| Compound | Case | Theory | Remark | Result |
|---|---|---|---|---|
| Ir(111) (clean surface) | ordered monolayer of the phosphonic acid C18H39O3P (R-PO(OH)2 → RPO3H* + ½ H2, R = octadecyl), molecular coverage 5.24 nm⁻², 1 per periodic cell | r2SCAN+rVV10 on rev-vdW-DF2 geometries | this kind of calculation missed its lab check; such changes were mostly too negative | work function change upon coating -2.69 eV |
| unmodified AlN (10-10) surface | ordered monolayer of the thiol C6HF5S (R-SH → RS* + H*, R = pentafluorophenyl, H* on a surface anion), molecular coverage 2.59 nm⁻², 2 per periodic cell | rev-vdW-DF2 | this kind of calculation missed its lab check; such changes were mostly too negative | WF shift vs. uncoated substrate (flat-band vacuum-level step) 0.45 eV |